First-principles data

Within SCAN, ClF3 (Cmc21) is found to have a conduction-band effective mass of 3.80 m_e.
Cd2ZnSe3 (I-4m2) was studied in GLLB-SC, where its conduction-band effective mass equals 0.10 m_e.
zinc blende SiGe (+2% uniaxial strain along [111], other dimensions held) was studied in PBEsol (remark: doubtful: the k-points may have missed a band edge, or a crossing of bands), where its conduction-band effective mass equals 0.28 m_e.
monoclinic Ag3VO4 was studied in LDA, where its conduction-band effective mass equals 1.26 m_e.
HfSi2N4 (Pm) (at 10 GPa) was studied in GFN1-xTB (tight binding) (remark: doubtful), where its conduction-band effective mass equals 3.12 m_e.
Sc2SSeTe (R3m) was studied in LDA, where its conduction-band effective mass equals 0.68 m_e.
FeAsS (P21/c) (-0.75% biaxial strain in the (001) plane) was studied in PBEsol, where its conduction-band effective mass equals 2.49 m_e.
Pb3SnTi2O9 (Cmm2) was studied in PBE+U, where its conduction-band effective mass equals 1.01 m_e.
Within r2SCAN, CdZn3S2Te2 (Cmm2) (+0.5% uniaxial strain along [001]) is found to have a conduction-band effective mass of 0.15 m_e.
CaBaHf2O6 (Amm2) was studied in PBE, where its conduction-band effective mass equals 0.64 m_e.
HfWO5 (Cc) was studied in WC (remark: doubtful), where its conduction-band effective mass equals 1.50 m_e.
Within MS2, ScY2AlO6 (R3) (remark: doubtful) is found to have a conduction-band effective mass of 1.98 m_e.
Within PBE+D3(BJ), Li2GeTeO6 (R3) (-1.5% biaxial strain in the (11-20) plane, other dimensions held) is found to have a conduction-band effective mass of 0.54 m_e.
Pb2SnTiO6 (Fm-3m) (-0.75% biaxial strain in the (001) plane) was studied in PBEsol+U, where its conduction-band effective mass equals 0.27 m_e.
Y3ScO6 (R3) was studied in r2SCAN, where its conduction-band effective mass equals 0.75 m_e.
Within PBE, Cs2PbCdCl6 (P4/mmm) (+1% biaxial strain in the (001) plane) is found to have a conduction-band effective mass of 0.38 m_e.
Within r2SCAN, Pb2ZrSnO6 (Pmm2) (-1.5% uniaxial strain along [100]) is found to have a conduction-band effective mass of 0.36 m_e.
Within PBE+D3(BJ), Mo2SSe3 (P-3m1) (+1.5% biaxial strain in the (0001) plane) is found to have a conduction-band effective mass of 0.66 m_e.
Ba4PbHf5O15 (P4/mmm) was studied in r2SCAN, where its conduction-band effective mass equals 1.01 m_e.
PbFe2ZrO6 (R3) was studied in PBE (remark: doubtful: the k-points may have missed a band edge, or a crossing of bands), where its conduction-band effective mass equals 7.62 m_e.
Within GLLB-SC, SnSi4Ge5 (I-4) (+1.6% uniaxial strain along [001]) is found to have a conduction-band effective mass of 0.27 m_e.
Within r2SCAN, PbLa2TiO6 (R32) (at 6 GPa) is found to have a conduction-band effective mass of 2.95 m_e.
ScB4Al3N8 (Pm) was studied in LDA, where its conduction-band effective mass equals 1.32 m_e.
Within PBE, AlN (-0.5% biaxial strain in the (10-10) plane) is found to have a conduction-band effective mass of 0.30 m_e.
Within PBE, MgSnZnO3 (P3m1) is found to have a conduction-band effective mass of 0.33 m_e.
Within PBE, LaBiAl2O6 (R3) is found to have a conduction-band effective mass of 0.39 m_e.
BaSrHf2O6 (P4/mmm) (on the lattice of BaSrTi2O6) was studied in PBE, where its conduction-band effective mass equals 0.41 m_e.
Cd4S3Se (P-43m) (-1% uniaxial strain along [110]) was studied in PBE, where its conduction-band effective mass equals 0.10 m_e.
Zn4GeSiO8 (I-4) (-1% uniaxial strain along [110]) was studied in PBE, where its conduction-band effective mass equals 0.29 m_e.
Within LDA, CsHgAs3O6 (R3) is found to have a conduction-band effective mass of 0.98 m_e.
SnSiO4 (Pmma) was studied in PBE, where its conduction-band effective mass equals 0.50 m_e.
AlInGa2O6 (R3) (on the lattice of ScInGa2O6) was studied in PBE, where its conduction-band effective mass equals 0.21 m_e.